Simulation summary

Q: What does HISS give for an O vacancy near the interface of amorphous SiO2 on amorphous InGaZnO4 (0.3 Å into the amorphous SiO2 from interface 1) (remark: one site in one model; shallow levels aren't counted; a nearby site is lower; a lower state of another sort isn't counted)?
A: The preferred charge state for a Fermi level at the valence band top of amorphous InGaZnO4 is 2 e and the equilibrium charge state at E_F = E_C in a-InGaZnO4 is 0.00 e.